DFT results

We ran r2SCAN on the recoil ejection of F from the surface of initially bare Al(100), then modified (added F: 6.3 per nm²) (kick along the outward normal to the F atom, which has 1 F-Al bond to the surface and is outermost, 1.27 nm² cell at 0 K) and found that its length of its F-Al bond to the surface (before the kick) is 1.64 Å, its Bader charge of the kicked F (before the kick) is -0.84 e and its mean Bader charge of the Al bonded to it (before the kick) is 2.55 e.